Computed values

formula	space group	system	method	remark	result
AuPCl	#12	no spin	r²SCAN+rVV10	-	V/N 24 A^3/atom
NiTeSe5	#1	-	r²SCAN+rVV10	-	largest atom-resolved magnetic moment 1.09 Bohr magnetons; magnetic polarization J 0.00 T; modulus of the electron spin polarization P(E_F) 51 %
Ba3SrMg2Ir2O12	Pn-3m	(110) surface	r2SCAN	-	surface energy γ 1.2 J/m²
titanium sulfide (Ti3S)	#63	-	r2SCAN	-	mass density 4.86 g cm⁻³; formation energy ΔE_cp relative to the most competing phases -13 meV per atom; cohesive energy 5.17 eV/atom; density of states at the Fermi level 0.64 per eV per atom
niobium rhodium silicide (NbRh4Si2)	#136	-	r2SCAN	-	V/N 14 A^3/atom
chromium iron phosphide (Cr2FeP3)	#62	(010) surface plane	r2SCAN	-	surface energy γ 1.7 J/m²
copper tantalum oxide (Cu2TaO4)	#14	-	r²SCAN+rVV10	-	V/N 13 A^3/atom
SiPN3	#9	-	diffusion Monte Carlo on cohesion (with LDA's fixed nodes)	-	cohesive energy E_coh from diffusion quantum Monte Carlo 5.34 eV/atom
iron gallium germanide (Fe6GaGe)	#187	-	r2SCAN	-	mass density 8.13 g cm⁻³; formation energy ΔE_cp relative to the most competing phases 37 meV per atom; cohesive energy 4.40 eV/atom; density of states at the Fermi level 0.50 per eV per atom
barium lanthanum nickel arsenide (Ba2La2NiAs4)	#6	-	r2SCAN	-	largest atom-resolved magnetic moment 0.41 Bohr magnetons; magnetic polarization J 0.01 T; modulus of the electron spin polarization P(E_F) 25 %; energy of the lowest non-ferromagnetic order relative to the ferromagnetic state -5 meV per magnetic atom
hafnium tin oxide (HfSnO3)	#148	-	r²SCAN+rVV10	-	V/N 17 A^3/atom
W-Ni-Be compound WNiBe	#62	(012) surface plane, no spin	r2SCAN	-	electron work function 4.6 eV
Ba3WInP4	C2/c	-	r2SCAN	-	mass density 5.15 g cm⁻³; formation energy ΔE_cp relative to the most competing phases 52 meV per atom; cohesive energy 4.27 eV/atom; density of states at the Fermi level 0.05 per eV per atom
beryllium aluminum fluoride (BeAl36F37)	#143	no spin	r2SCAN	-	enthalpy of formation -2.5 eV/atom
strontium iron gold sulfide (Sr2FeAuS4)	#26	-	r2SCAN	-	V/N 26 A^3/atom
calcium aluminum selenide (CaAl2Se4)	#166	-	r2SCAN	the crystal is unstable	energy to release solid Se 1.51 eV per Se atom